Computed values

At the binary-encounter-Bethe (BEB) theory on G0W0 levels//ωB97X-D3(BJ) level, gaseous AlCp (name: (cyclopentadienyl)aluminium) (remark: not checked against measurements) shows an electron energy at the peak of the ionization cross section of 64 eV. According to binary-encounter-Bethe (BEB) theory on G0W0 levels//ωB97X-D3(BJ), gaseous AlMe2(hmds) (name: (bis(trimethylsilyl)amido)dimethylaluminium) (remark: not checked against measurements) has an electron energy at the peak of the ionization cross section of 68 eV. According to binary-encounter-Bethe (BEB) theory on G0W0 levels//ωB97X-D3(BJ), gaseous Si(NMe2)(OH) (name: (dimethylamido)(hydroxo)silicon) (remark: not checked against measurements) has an electron energy at the peak of the ionization cross section of 73 eV. According to binary-encounter-Bethe (BEB) theory on G0W0 levels//ωB97X-D3(BJ), gaseous AlMe2(vinyl) (name: dimethyl(vinyl)aluminium) (remark: not checked against measurements) has an electron energy at the peak of the ionization cross section of 67 eV. At the binary-encounter-Bethe (BEB) theory on G0W0 levels//ωB97X-D3(BJ) level, gaseous AsH2(OEt) (name: ethoxyarsine) (remark: not checked against measurements) shows an electron energy at the peak of the ionization cross section of 72 eV. According to binary-encounter-Bethe (BEB) theory on G0W0 levels//ωB97X-D3(BJ), gaseous BCl3(OH2) (name: aquatrichloroboron) (remark: not checked against measurements) has an electron energy at the peak of the ionization cross section of 71 eV. At the binary-encounter-Bethe (BEB) theory on G0W0 levels//ωB97X-D3(BJ) level, gaseous SbOBr3 (name: tribromooxoantimony) (remark: not checked against measurements) shows an electron energy at the peak of the ionization cross section of 66 eV. According to binary-encounter-Bethe (BEB) theory on G0W0 levels//ωB97X-D3(BJ), gaseous SnOCl (name: chlorooxotin) (remark: not checked against measurements) has an electron energy at the peak of the ionization cross section of 68 eV. According to binary-encounter-Bethe (BEB) theory on G0W0 levels//ωB97X-D3(BJ), gaseous GaMe2(NMe2) (name: (dimethylamido)dimethylgallium) (remark: not checked against measurements) has an electron energy at the peak of the ionization cross section of 74 eV. According to binary-encounter-Bethe (BEB) theory on G0W0 levels//ωB97X-D3(BJ), gaseous GaF (name: gallium monofluoride) (remark: not checked against measurements) has an electron energy at the peak of the ionization cross section of 96 eV. According to binary-encounter-Bethe (BEB) theory on G0W0 levels//ωB97X-D3(BJ), gaseous AlCl2(NEt2) (name: dichloro(diethylamido)aluminium) (remark: not checked against measurements) has an electron energy at the peak of the ionization cross section of 71 eV. According to binary-encounter-Bethe (BEB) theory on G0W0 levels//ωB97X-D3(BJ), gaseous SnOI2 (name: diiodooxotin) (remark: not checked against measurements) has an electron energy at the peak of the ionization cross section of 60 eV. At the binary-encounter-Bethe (BEB) theory on G0W0 levels//ωB97X-D3(BJ) level, gaseous SiHMe (name: hydrido(methyl)silicon) (remark: not checked against measurements) shows an electron energy at the peak of the ionization cross section of 59 eV. According to binary-encounter-Bethe (BEB) theory on G0W0 levels//ωB97X-D3(BJ), gaseous BaS (name: barium monosulfide) (remark: not checked against measurements; too low, as an outer core shell is left out) has an electron energy at the peak of the ionization cross section of 34 eV. At the binary-encounter-Bethe (BEB) theory on G0W0 levels//ωB97X-D3(BJ) level, gaseous Sr(OH)2 (name: dihydroxostrontium) (remark: not checked against measurements) shows an electron energy at the peak of the ionization cross section of 72 eV. At the binary-encounter-Bethe (BEB) theory on G0W0 levels//ωB97X-D3(BJ) level, gaseous BH2Me (name: methylborane) (remark: not checked against measurements) shows an electron energy at the peak of the ionization cross section of 70 eV.